Simulation summary

* regular Si-Si bond with added NH near the interface of Si4O5N2 on Si(001), 0.1 Å deep in a-Si<sub>4</sub>O<sub>5</sub>N<sub>2</sub>, measured from interface 2: TASK (remark: one site in one model; one charge is only metastable; a lower structure may be missing; the same calculation in HSE06 missed its lab check) transition level above valence band of Si (+2/+1) -0.26 eV
* an O vacancy with 2 N in place of 2 O beside it near the interface of HfO2 on Si(001), 0.3 Å into the amorphous HfO2 from interface 1, the upper (001) face of Si against HfO2: HISS (remark: one site in one model; a metastable level in HSE06; includes a wider rearrangement of the stack; its rebonding leaves an atom further out short of a bond; the same calculation in HSE06 missed its lab check) transition level above valence band of Si (-1/-2) 1.21 eV
* V_N near the Si<sub>3</sub>N<sub>4</sub>/Si(001) interface, 0.3 Å deep in a-Si<sub>3</sub>N<sub>4</sub>, measured from interface 1: TASK (remark: one site in one model; one charge is only metastable; the defect moves or rebonds away from this site; the carrier is trapped on other atoms nearby; the same calculation in HSE06 missed its lab check) transition level above valence band of Si (+1/0) 3.98 eV
* an O vacancy with added N near the interface of SiO2 on Si(001) (model 3), 0.4 Å into the amorphous SiO2 from interface 1: HSE06 (remark: one site in one model; the defect moves or rebonds away from this site; its rebonding leaves an atom further out short of a bond; this method missed its lab check) transition level above valence band of Si (+1/0) 0.83 eV
* silicon vacancy close to the Si(001)/Al<sub>2</sub>O<sub>3</sub> interface, 4.6 Å into the Si from interface 2, the lower (001) face of Si against Al2O3, at a site bonded to 4 Si: HSE06 (remark: one site in one model; one charge is only metastable; a nearby site is lower; a lower state of another sort isn't counted; not converged with the cell's size; this method missed its lab check) transition level above valence band of Si (-2/-3) 1.48 eV, transition level below conduction band of Si (-2/-3) -0.36 eV, transition level above valence band of amorphous Al2O3 (-2/-3) 4.89 eV, transition level below conduction band of amorphous Al2O3 (-2/-3) 0.54 eV
* interstitial H near the interface of HfO2/SiO2 on Si(001), 2.8 Å into the amorphous SiO2 from interface 3, the second interface of SiO2 with HfO2, bonded to 1 O at charge +1, bonded to 1 Si at charge -1: HISS (remark: one site in one model; includes a wider rearrangement of the stack; its rebonding leaves an atom further out short of a bond; the same calculation in HSE06 missed its lab check) transition level above valence band of Si (+1/-1) 0.92 eV
* interstitial H near the interface of Si2N2O on Si(001), 0.5 Å into the Si from interface 1, bonded to 1 Si at charge +1, bonded to 1 Si at charge -1: HISS (remark: one site in one model; a metastable level in HSE06; includes a wider rearrangement of the stack; the same calculation in HSE06 missed its lab check) transition level above valence band of Si (+1/0) 1.26 eV